crystal  case  method  lowest zone-center optical phonon frequency (negative if imaginary) [cm-1]
D022 NbAl3  ε_[100] = -1.5%, uniaxial  DFT-LDA  175.2